Computed values

hybrid DFT (HSE06) predicts that Be on Hf's site in HfSiO4 in I41/amd has a r$_{min}$(Be–O), charge state q = +3 of 1.54 angstrom, a beryllium displacement from the lattice site in the +3 charge state of 1.16 angstrom, a r$_{min}$(Be–O), charge state q = +2 of 1.55 angstrom, a beryllium displacement from the lattice site in the +2 charge state of 1.12 angstrom, a r$_{min}$(Be–O), charge state q = 0 of 1.55 angstrom and a beryllium displacement from the lattice site in the 0 charge state of 1.17 angstrom.